Simulation summary

the reaction WOCl2* → WOCl* + Cl* on W(110) was studied in r²SCAN+rVV10//rev-vdW-DF2 (remark: this method puts whole depositions too far uphill), where its energy of reaction with all species adsorbed separately equals -0.91 eV.
Within RPBE//r²SCAN+rVV10, the reaction SiHCl(g) + H* → SiH2Cl* (insertion in a surface bond) at a surface Si atom that is rebonded to a step on stepped H-covered Si(001)-(2×1) with SB steps of the rebonded type (4.73 nm² slab cell) (remark: not checked against measurements; other bonds change too; the product isn't quite the equation's) is found to have an energy of reaction, from isolated reactants to product of -0.22 eV.
the reaction C₂H₅* + O* → C₂H₄* + OH* on the Ir(111) surface was studied in r²SCAN+rVV10//rev-vdW-DF2 (remark: not checked against measurements), where its energy of reaction with all species adsorbed separately equals -0.09 eV.
the transfer of SiI from adsorbed cyclo[C(CH₃)(SiI)CHCHCHCH] to the Si-terminated (011) face of PtSi (axis order b < a < c) to leave an adsorbed MeCp ligand was studied in r²SCAN+rVV10//rev-vdW-DF2 (remark: not checked against measurements), where its energy of reaction with all species adsorbed separately equals 0.01 eV.
Within optB88-vdW//rev-vdW-DF2, the reaction Mo(acac)2* + O* → Mo(CH3C(O)CC(CH3)O)(acac)* + OH* on Mo(110) (acac: acetylacetonate) (remark: this method puts whole depositions too far uphill) is found to have an energy of reaction with all species adsorbed separately of 0.50 eV.
Within RPBE//rev-vdW-DF2, the reaction N2H4* → NH2NH* + H* on Rh(111) precovered with 3.0 CH2CHCH2 per nm² (1.01 nm² cell) (remark: not checked against measurements) is found to have an energy of reaction with all species adsorbed separately of -0.10 eV.
Ni(CH₂CHCH₂)₂(ads) → Ni(CH₂CHCH₂)(CH₂CHCH)(ads) + H(ads) on Ni-terminated δ-Ni₂Si(100) (axes b < a < c) was studied in r²SCAN+rVV10//rev-vdW-DF2 (remark: this method puts whole depositions too far uphill), where its energy of reaction with all species adsorbed separately equals 0.08 eV.
the reaction PF2* → PF* + F* on Co(0001) was studied in rev-vdW-DF2 (remark: not checked against measurements), where its energy of reaction with all species adsorbed separately equals -0.10 eV.
The reaction H* + H* → H2(g) (recombinative desorption) at the two atoms of one dimer (Ge-H and Ge-H) on otherwise clean Ge(001)-2×1, strained by −1.5% in its plane (2.48 nm² cell) was studied in HSE06-D3(BJ)//r²SCAN+rVV10 (remark: not checked against measurements; other bonds change too; the surface rearranged as it relaxed), where its ΔE to the non-interacting products (reaction energy) equals 1.19 eV, its ΔE_rxn (adsorbed products, before desorption) equals 1.08 eV and its ΔE_des of the gaseous product equals 0.10 eV.
the reaction Ta((CH3)3CNH)N* → Ta((CH3)3CN)N* + H* on N-terminated ε-TaN(10-11) was studied in r²SCAN+rVV10//rev-vdW-DF2 (remark: this method puts whole depositions too far uphill), where its energy of reaction with all species adsorbed separately equals -0.79 eV.
The reaction O-Hf(C5H5)(NMe2)2* → O-HfH(C5H5)(NMe2)* + MeN=CH2 (β-hydride elimination; following O-H* + HfCp(NMe2)3 → O-Hf(C5H5)(NMe2)2* + HNMe2; the grafted Hf is bonded to one O of the surface) on α-cristobalite SiO₂(101) surface with a single-silanol density of 4.9 nm⁻² (1.63 nm² slab cell) was studied in RPBE//r²SCAN+rVV10 (remark: not checked against measurements), where its ΔE to the non-interacting products (reaction energy) equals 1.43 eV, its energy of reaction to the separated products, best of the sites examined equals 1.40 eV, its ΔE_rxn (adsorbed products, before desorption) equals 1.26 eV and its ΔE_des of the gaseous product equals 0.17 eV.
Within RPBE//rev-vdW-DF2, bond cleavage in MoO₂(NH)* yielding MoO₂N* and H* on the Mo/N-terminated (001) facet of β-phase Mo₂N (remark: this method puts whole depositions too far uphill) is found to have an energy of reaction with all species adsorbed separately of 0.15 eV.